Calculations on BaCuSn3 (space group I4mm) (+1% biaxial strain in the (100) plane) with BEEF-vdW yield a cell volume per atom of 28.5 A^3/atom.